Computed values

At the hybrid DFT (HSE06) level, a Ga dangling bond back-bonded to three N atoms near the interface of SiO2 on the polar faces of Al0.25Ga0.75N (Al0.25Ga0.75N side of interface 1 with SiO2 (Al0.25Ga0.75N(0001), metal polarity), distance 0.5 Å) (remark: one site in one model; this method failed its lab check on Si and SiC; includes rebonding) shows a vertical transition level relative to the valence band maximum of Al0.25Ga0.75N, q = 0 → +1 of 1.87 eV, a relaxation energy after the vertical transition from charge 0 to +1 of 1.29 eV and a mass-weighted displacement ΔQ between charge states +1 and 0 of 7.1 amu^½ Å.

At the hybrid DFT (HSE06) level, interstitial hydrogen close to the interface between Al2O3 and Al0.25Ga0.75N(0001) (2.4 Å into amorphous Al2O3 from interface 1, Ga face (0001) of Al0.25Ga0.75N against Al2O3, bonded to 1 O at charge +1 and to 3 Al at charge -1) (remark: one site in one model; one charge is only metastable; its depth differs with its charge; this method missed its lab check; includes rebonding) shows a vertical transition level relative to the valence band maximum of Al0.25Ga0.75N, q = 0 → +1 of -0.12 eV, a relaxation energy after the vertical transition from charge 0 to +1 of 4.85 eV and a mass-weighted displacement ΔQ between charge states +1 and 0 of 3.7 amu^½ Å.

According to hybrid DFT (HSE06), an N vacancy near the interface of Si3N4 on polar Al0.25Ga0.75N surfaces (depth 2.3 Å in a-Si3N4 from interface 2 with the N face (000-1) of Al0.25Ga0.75N, site with 3 Si neighbours) (remark: one site in one model; one charge is only metastable; the defect moves or rebonds away from this site; not converged with the cell's size; this method missed its lab check; includes rebonding) has a vertical transition level relative to the valence band maximum of Al0.25Ga0.75N, q = -2 → -1 of 2.53 eV, a relaxation energy after the vertical transition from charge -2 to -1 of 2.98 eV and a mass-weighted displacement ΔQ between charge states -1 and -2 of 10.2 amu^½ Å.